At the HSE06 level, the (1 0 0) surface plane of α-molybdenum monoboride (thickness t = 6.2 Å) shows a DOS within ~0.2 eV of E_F of 0.398 states/eV per atom.
According to HISS, tetragonal BaRuIrAs2 (I-4m2, no. 119) has a DOS within ~0.2 eV of E_F of 0.325 states/eV per atom.
At the GGA-PBEsol level, the (1 1 0) surface plane of tetragonal MoPt5Cu4 (P4/mmm, no. 123) (thickness t = 3.9 Å) shows a DOS within ~0.2 eV of E_F of 1.102 states/eV per atom.
According to r²SCAN, the (11-20) surface plane of rhombohedral BaCuZn2 (R3m, no. 160) (thickness t = 6.5 Å) has a DOS within ~0.2 eV of E_F of 0.430 states/eV per atom.